Pm-3m ZrIr3(100) on Pnma CaZrO3(010) / r2SCAN+rVV10 (remark: this method failed a lab check: work of separation) / work of separation 2.80 J/m²
β-Ga2O3 (001)/NbS interface / r2SCAN with HSE06 band edges (remark: this method failed its lab check) / electron barrier -0.02 eV / hole barrier 4.21 eV